Simulation summary

With DFT-r2SCAN, we obtain for SrMgAu2Si2 [P-3m1] a density of 7.661 g/cm³, a mean distance to the nearest neighbour of 2.703 Å, a lattice constant a of 4.339 Å, a lattice constant c of 7.472 Å and a mean distance from the Au site to its 7 nearest neighbours of 2.730 Å.

Calculations on orthorhombic KRbCl2F2 [Cmcm, no. 63] with DFT-HSE06 yield a density of 2.648 g/cm³, a mean distance to the nearest neighbour of 2.404 Å, a lattice constant a of 5.544 Å, a lattice constant b of 19.02 Å, a lattice constant c of 5.553 Å and a mean distance from Rb to its 5 nearest neighbours of 2.793 Å.